First-principles data

When Tl2Mg2Ba (I4/mmm, no. 139) is calculated with DFT (r2SCAN), the width of the hyperbolic region is 0.00 eV and the interband ε2 averaged over 800–2500 nm is 23.